Calculated properties

With LDA+SOC, we obtain for cubic LaIn₃ [Pm3̄m] (remark: doubtful) a Fermi velocity averaged over the Fermi surface of 5.757 10⁵ m/s.

With GGA-PBE, we obtain for rhombohedral ZrTiN₂ [R3̄m] ((0001) plane strained biaxially by +2%) a N(E) within ~0.2 eV of E_F of 0.390 states/eV per atom.

With r²SCAN, we obtain for tetragonal YGaAl₂N₄ [P4̄2m] an effective mass of electrons of 0.25 m_0.

Calculations on tetragonal LiGaO₂ (lithium gallate) [P4₁2₁2] (in the unit cell of LiInO₂) with GGA-PBEsol yield a low-frequency dielectric constant of 10.2. Measurements on unstrained LiGaO2 (Pna21) find a static permittivity of 8.5 (for longitudinal-wave transducer element).